First-principles data

r2SCAN run on nickel monoaluminide (Pm-3m, No. 221), (110)[1-10] shear loading, all other σ_ij = 0 (remark: past the first instability in r2SCAN) finished: bond length d of the most stretched Ni–Ni pair at a shear strain of 49% = 3.828 Å, bond length d of the most stretched Ni–Ni pair at a shear strain of 52.5% = 3.898 Å, bond length d of the most stretched Ni–Ni pair at a shear strain of 56% = 3.969 Å, bond length d of the most stretched Ni–Ni pair at a shear strain of 57.8% = 4.005 Å, bond length d of the most stretched Ni–Ni pair at a shear strain of 59.5% = 4.042 Å